Compound	Symmetry	Case	Functional	Remark	Result
ZnRhHf2(110) surface	#123	t_film = 9.3 Å	r2SCAN meta-GGA	-	density of states within about 0.2 eV of the Fermi level 0.709 states/eV per atom
SrPd2Ge2	I4/mmm	(100) surface, 4.4 Å film	DFT (PBEsol)	-	density of states within about 0.2 eV of the Fermi level 0.692 states/eV per atom
In6Mg2Sr(100) surface	#71	t_film = 4.4 Å	DFT (PBEsol)	-	density of states within about 0.2 eV of the Fermi level 0.398 states/eV per atom
BiSn5Mg6(001) surface	#71	t_film = 7.2 Å	DFT-LDA	doubtful	density of states within about 0.2 eV of the Fermi level 0.477 states/eV per atom
Hf4RhPd	Cmmm	(010) surface, 10.5 Å film	DFT-LDA	-	density of states within about 0.2 eV of the Fermi level 1.462 states/eV per atom
Ga4Rh5Ta(110) surface	#123	t_film = 8.3 Å	r2SCAN meta-GGA	-	density of states within about 0.2 eV of the Fermi level 0.491 states/eV per atom
Ta3C2(10-11) surface	#167	t_film = 9.0 Å	TM	-	density of states within about 0.2 eV of the Fermi level 0.553 states/eV per atom
MnP-type VS(110) surface	-	t_film = 6.9 Å	HSE06 hybrid DFT	-	density of states within about 0.2 eV of the Fermi level 0.404 states/eV per atom
GaRuMnTa(110) surface	#216	t_film = 8.5 Å	DFT (PBEsol)	-	density of states within about 0.2 eV of the Fermi level 0.637 states/eV per atom; spin polarisation near the Fermi level -38.87 %; largest spin moment on one atom 3.140 μB
Ni8PtCo2(001) surface	#12	t_film = 5.4 Å	vdW-DF-C09	-	density of states within about 0.2 eV of the Fermi level 1.490 states/eV per atom; spin polarisation near the Fermi level -70.87 %; largest spin moment on one atom 1.968 μB
UMoC2	Pnma	(100) surface, 11.2 Å film	SCAN+rVV10	-	density of states within about 0.2 eV of the Fermi level 1.175 states/eV per atom
Ag4Pd5Pt(110) surface	#123	t_film = 3.9 Å	DFT (PBEsol)	doubtful	density of states within about 0.2 eV of the Fermi level 1.166 states/eV per atom